Calculated properties

CoAsTe (P213), (001) surface, 8.9 Å film by PBEsol -> E_vac − E_VBM 4.73 eV
ZnLaPO (P4/nmm), (100) facet, 12.0 Å film by HSE06 -> E_vac − E_VBM 4.16 eV